Simulation summary

InMgCu2Ag2Sc2 in P-4m2, same cell size and shape as Sc2Ag2Cu2InGa | PBEsol | bulk modulus K: 114 GPa